With DFT (r2SCAN), we obtain for Co₅Sc₆ (Immm) a spin polarisation of the current, negative for the minority spin of 0.00 %, a lowest plasma frequency of any direction of 1.67 eV, a highest plasma frequency of any direction of 2.84 eV, a resistivity times mean free path of 29.3 10⁻¹⁶ Ω m², a resistivity times mean free path, along the best axis of 23.7 10⁻¹⁶ Ω m² and a resistivity times mean free path, along the worst axis of 51.0 10⁻¹⁶ Ω m².
With r2SCAN, with a core hole, we obtain for Ti4C3O (R-3m) (element: C) a mean C 1s binding energy with a core hole of 282.06 eV and a range of the C 1s binding energies over the sites of 0.27 eV.
Calculations on CuSb₃Zr₅ (P6₃/mcm) with DFT (r2SCAN) yield a net magnetic moment of 0.00 μB/atom.
With r2SCAN+rVV10, we obtain for GeI₂Tm₂ (R3̄m) a density of 7.10 g/cm³ and an energy above competing phases of -59 meV/atom.
Calculations on hafnium monosulfide (P4/nmm) with DFT (r2SCAN) yield a net magnetic moment of 0.00 μB/atom.
Calculations on the (201̄) facet of Cl₆Mg (C2/m) with r2SCAN+rVV10 (remark: perhaps lowered by a distortion) yield a surface energy of 0.21 J/m2.
Calculations on Bi₄K₅ (C2/m) with r2SCAN+rVV10 yield a density of 4.60 g/cm³, an energy above competing phases of 1 meV/atom, a cohesive energy of 2.13 eV/atom and a states at Fermi level of 0.22 per eV per atom.
Calculations on the (001) facet of AgGeNaO₃ (P2₁2₁2₁) with DFT (r2SCAN) yield a surface energy of 0.60 J/m2.
With DFT (r2SCAN), we obtain for Hf2MoPd (Fm-3m) a bulk modulus of 171 GPa.
With DFT (r2SCAN), we obtain for the (201̄) facet of CeCoGa (C2/m) (spin-unpolarized) a surface energy of 1.26 J/m2.
With DFT (r2SCAN), we obtain for Na3YSi2O7 (P63) a net magnetic moment of 0.00 μB/atom.
With DFT (r2SCAN), we obtain for Ni₆Pt₅ (P1) (spin-unpolarized) a density of 15.68 g/cm³, a cohesive energy of 5.13 eV/atom and a states at Fermi level of 2.269 per eV per atom.
With r2SCAN+U, we obtain for double perovskite La₂MnO₆Ti a largest atomic moment of 4.18 μB, a magnetisation of 0.00 T and a lead of parallel spins over the best other order of -3 meV per magnetic atom.
Measurements on CdTe (F-43m) find an electron affinity of 4.28 eV (p-type). Measurements on CdTe (phase not stated) find an ionisation energy of 5.78 eV (photothreshold). Calculations on the (101̄0) facet of wurtzite cadmium telluride with r2SCAN+rVV10 yield a semilocal electron affinity of 4.32 eV and a semilocal ionisation energy of 5.54 eV.
Experiment gives Pt2Si (I4/mmm) a work function of 5.6 eV. Calculations on the (213) facet of α-diplatinum silicide with r2SCAN+rVV10 yield a work function of 5.22 eV.
Calculations on Mn5Ni8Ge3 (Pm-3m) with DFT (r2SCAN) yield a volume of 12.2 Å³/atom.
Calculations on O₄Pr₂Sr (Pnma) with the study of doping limits (r2SCAN, against HSE06's band edges) yield a n-type doping limit below the conduction-band bottom of 0.11 eV and a p-type doping limit above the valence-band top of 1.45 eV.
With DFT (r2SCAN), we obtain for Ba₂O₅V₂ (P4/mmm) a density of 6.04 g/cm³, an energy above competing phases of 90 meV/atom, a cohesive energy of 5.84 eV/atom and a states at Fermi level of 0.45 per eV per atom.
With DFT (r2SCAN), we obtain for AsCa₂I (R3̄m) a net magnetic moment of 0.00 μB/atom.
Calculations on an isolated Bi impurity in FeB-type hafnium monosilicide with DFT (r2SCAN) yield a heat of solution of Bi of 2.62 eV, a heat of solution of Bi at saturation of 2.62 eV and a change of volume by one atom of Bi of 14.8 Å³.
Calculations on the (110) facet of InPt (C2/m) with DFT (r2SCAN) yield a surface energy of 1.14 J/m2.
As measured, ZrC (Fm-3m) has a formation enthalpy of -45 kcal/mol, or -0.976 eV/atom (298 K). With DFT (r2SCAN), we obtain for B1 zirconium carbide a formation energy of -1.00 eV/atom.
With DFT (r2SCAN), we obtain for the (010) facet of CaGe (Cmcm) a surface energy of 0.53 J/m2.
Calculations on Hg4In5Se (R-3m) with r2SCAN+rVV10 yield a net magnetic moment of 0.00 μB/atom.